Simulation summary

Within LDA, NbSSe in P-3m1 is found to have a D(E) averaged from about 0.2 eV below to about 0.2 eV above EF of 0.889 states/eV per atom. The point defect P_S in a sheet of HfS2Se2Ti (1 in every 12 substituted) was studied in r²SCAN, where its a equals 3.596 Å, its b-axis length equals 6.231 Å, its out-of-plane distance between the outermost atoms equals 3.150 Å, its mean distance between the dopant and its 3 nearest neighbours equals 2.490 Å and its per-atom area change ΔA/A0 equals -0.644 %. Within GGA-PBEsol, Cd2CsN4RbY2 in P222 is found to have a volume of 24.6 Å^3/atom. The (11-20) surface of TaPbS2 in P63/mmc (6.8 Å film) was studied in GGA-PBE, where its average nearest-neighbor distance ⟨dNN⟩ equals 2.531 Å, its slab thickness d between the centres of the outermost atoms equals 5.078 Å and its smallest interatomic separation equals 2.345 Å. Within GGA-PBE, C3Hf2N3NbZr3 in P31m is found to have a D_calc of 9.094 g/cm³, an average nearest-neighbor distance ⟨dNN⟩ of 2.266 Å, an a of 5.538 Å, a lattice parameter c of 5.511 Å, an average distance d_avg from Hf to the 6 nearest atoms of 2.298 Å and an average distance d_avg from Nb to the 6 nearest atoms of 2.267 Å. The point defect Bi_Sb in La2Sb in I4/mmm (1 in every 10 substituted) was studied in GGA-PBEsol, where its substitution energy E_sub equals 0.46 eV. Within GGA-PBE, the O4SiSn(100) surface in P-421m (9.1 Å thick layer) is found to have an electron affinity χ of 5.55 eV. BiI6Sb in P312 was studied in PET-MAD-S 1.6+D3(BJ) (machine-learned potential), where its lowest zone-centre optic mode frequency (negative when imaginary) equals 31.38 1/cm. The (010) surface of Hg2ZnTe3 in Imm2 (6.7 Å film) was studied in r²SCAN, where its surface energy γ equals 0.18 J/m2. C2GeSi2Sn in I-4m2 was studied in r²SCAN, where its formation energy per atom equals 0.42 eV/atom. Within GGA-PBE, the point defect Cd_Al (site 1 of 2) in Ag3Al2Ni3 in Pmm2 (Cd doping level: 25%) is found to have an a of 4.431 Å, a b-axis length of 5.536 Å, a lattice parameter c of 4.762 Å, a mean distance between the dopant and its 12 nearest neighbours of 2.756 Å and a relative change in volume per atom of 2.855 %. the rutile MoO2(001) surface in P42/mnm (6.3 Å thick layer) was studied in RPBE (remark: doubtful: the cells may differ in a second way, such as a distortion that only some of them made, so their differences needn't come from the stated change), where its magnetic moment per atom equals 0.00 μB/atom. Within GGA-PBE, the point defect V_Cu^{0} in Al3Cu in P4/mmm (32-atom host supercell) is found to have an average outward movement of the atoms coordinating the defect site of -0.030 Å and a maximum atomic displacement in the host lattice of 0.094 Å. The (11-20) surface of In3AlN4 in P3m1 (5.1 Å film) was studied in GGA-PBEsol, where its average nearest-neighbor distance ⟨dNN⟩ equals 1.998 Å, its slab thickness d between the centres of the outermost atoms equals 3.703 Å and its smallest interatomic separation equals 1.802 Å. Within GGA-PBEsol, the CdPbSeTe(11-20) surface in R3m (6.4 Å thick layer) is found to have an average nearest-neighbor distance ⟨dNN⟩ of 2.734 Å, a slab thickness d between the centres of the outermost atoms of 5.195 Å and a smallest interatomic separation of 2.602 Å. Within MACE-MPA-0 (machine-learned potential), Nb substituting for Sn in ZrSnSe4 in P2/m (1 in 4) (remark: doubtful: it includes the strain energy of another functional's geometry) is found to have a substitution energy E_sub of -1.22 eV.